DFT results

* ScPtZn [I4mm]: PBEsol elastic tensor component C13 102.3 GPa, elastic tensor component C33 223.5 GPa, elastic tensor component C44 52.87 GPa, intraband plasma frequency ω_p (isotropic average) 3.934 eV, Drude ħω_p (ab-plane component) 4.365 eV, intraband plasma energy for polarisation parallel to the c axis 2.884 eV
* MnCo2Al [Fm-3m], +1.6% biaxial strain in the (001) plane: r2SCAN+rVV10 calculated band-gap energy 0.00 eV
* RbIF2 [C2/m, monoclinic]: r2SCAN atomic volume 28.8 Å3/atom
* Li3CoO4 [Cmmm, orthorhombic], on the lattice of Li3IrO4: HISS calculated band-gap energy 1.17 eV
* AgCuBi2Se4 [I-4, tetragonal], at 4 GPa: HSE06 calculated smallest valence-to-conduction band gap at the same k-point 1.439 eV
* YHfPt4Zn2 [P-6m2]: PBEsol elastic tensor component C33 246.0 GPa, elastic tensor component C44 49.01 GPa, Poisson's ratio from the Hill-averaged bulk and shear moduli 0.352, longitudinal acoustic velocity (polycrystalline average) 4.070 km s⁻¹, transverse sound velocity v_t of the polycrystalline aggregate 1.945 km s⁻¹, elastic-constant Debye temperature T_D 251.3 K
* WRh [Pmma, orthorhombic]: HSE06 (remark: without LO-TO splitting) highest phonon wavenumber at q = 0 (without LO–TO splitting) 220 cm-1
* Pt3AuAl8 [Pm-3m]: rMS-RPBEl (remark: doubtful) mixing enthalpy with respect to Fm-3m AuAl2 and Fm-3m PtAl2 -3.123 meV/atom
* WNi3 [I4/mmm, tetragonal]: PBEsol (remark: without LO-TO splitting) highest phonon wavenumber at q = 0 (without LO–TO splitting) 269 cm-1
* CdPb2S3 [Immm, orthorhombic], +1.6% biaxial strain in the (001) plane, other dimensions held: PBEsol (remark: without LO-TO splitting) highest phonon wavenumber at q = 0 (without LO–TO splitting) 226 cm-1
* ordered In0.25Ga0.5Al0.25As [R3m, rhombohedral]: HSE06 calculated band-gap energy 0.88 eV
* La2YAlO6 [R-3, rhombohedral]: PBEsol formation energy per atom -3.45 eV atom⁻¹